Calculated properties

orthorhombic Cs5BiO4F2 in Amm2, orthorhombic was studied in r2SCAN+rVV10, where its conduction-band effective mass equals 1.00 m₀.
La2HfN2Se2 in I4/mmm was studied in r²SCAN, where its conduction-band effective mass equals 0.35 m₀.
Within r2SCAN+rVV10, rhombohedral Cs4Rb3KBr8 in R-3m, rhombohedral is found to have a conduction-band effective mass of 0.39 m₀.
Within r2SCAN+rVV10, Ruddlesden–Popper Ba3Hf2S7 in I4/mmm, tetragonal is found to have a conduction-band effective mass of 0.29 m₀.